| Crystal | Symmetry | Theory | Formation energy from the elements [eV/atom] |
|---|---|---|---|
| MgHg7Zn24S32 | Cm, #8 | r²SCANh | -0.87 |